Calculated properties

Calculations on a single Sn adatom on bare wurtzite ZnO(10-10) (unreacted with the surface) with rev-vdW-DF2 (remark: the same calculation in r2SCAN+rVV10 missed its lab check; rests on an intact structure that is metastable against reacting with the surface; the program warned about an electronic state) yield a binding energy against the free atom (positive if bound) of 2.56 eV.